Within DFT-r2SCAN, ilmenite-type magnesium titanate is found to have an arithmetic mean of the Voigt and Reuss shear moduli of 95.18 GPa, an E_VRH of 242.5 GPa, a c11 of 344.9 GPa, a c12 of 145.5 GPa and a c13 of 91.31 GPa. Within MACE-MPA-0+D3(BJ) (machine-learned potential), CPb2O6 [C2] is found to have a softest optical mode frequency at q = 0 (negative if unstable) of 54.71 cm-1. the scandium vanadium iridium boride Sc2VIr5B2 [P4/mbm] was studied in DFT-PBE, where its formation energy per atom equals -0.77 eV per atom. SnSi5N8 [Pm] was studied in DFT-r2SCAN, where its orientationally averaged effective hole mass (harmonic average) equals 1.218 m_0. chromium(II) bromide (CrBr2) [P-3m1] (at a pressure of 3 GPa) was studied in DFT (LDA), where its mean atomic volume equals 21.8 Å^3/atom. Within PET-MAD-S 1.6 (machine-learned potential), the sodium tungsten thallium fluoride Na2WTlF6 [Fm-3m] (remark: without LO-TO splitting) is found to have a highest Γ-point phonon frequency of 467 cm-1. Within DFT-PBEsol, NiAl [P-6m2] is found to have a formation energy per atom of -0.48 eV per atom. In experiments on NiAl (Pm-3m), the formation enthalpy is -28.1 kcal/mol (298 K). Within r2SCAN0, the barium strontium zirconium oxide BaSrZr2O6 [Pmm2] is found to have a calculated electronic band gap of 5.97 eV.